DFT results

Compound, Case, Theory, Remark, Result
otherwise H-terminated Si(001)-2×1, "band of the symmetric Si-H stretch of SiH3 bonded to Ge (one mode per cell) at the reacting site after the step SiH3CH3(g) → SiH3* + CH3* (at neighbouring atoms of two dimers in one row (bare Ge and bare Ge)), 2.4 nm² cell", r²SCAN+rVV10, the product may have lower forms, mean length of the stretching bonds 1.485 Å; Cartesian force constant between the bond's two atoms (along the bond) 16.6 eV/Å²
(101) surface of α-cristobalite SiO2 with 4.9 Q³ silanols/nm², "band of the O-H stretch of weakly hydrogen-bonded OH bonded to Si (the lower in wavenumber of 2 such; one mode per cell) at the reacting site after the step O-H* + HfCl4 → O-HfCl3* + HCl, 1.6 nm² cell", r²SCAN+rVV10, the product may have lower forms, mean length of the stretching bonds 0.969 Å; Cartesian force constant between the bond's two atoms (along the bond) 45.3 eV/Å²; hydrogen-bond length from H to Cl 2.26 Å
"NH2/NH-terminated β-Si3N4(0001) (6.0 NH2 nm⁻², 6.0 NH nm⁻²)", "band of the symmetric C-H stretch of CH2 bonded to C and Si (one mode per cell) at the reacting site after the step N-H* + Si(nPr)Cl3 → N-Si(nPr)Cl2* + HCl, 1.5 nm² cell", rev-vdW-DF2, the product may have lower forms, mean length of the stretching bonds 1.108 Å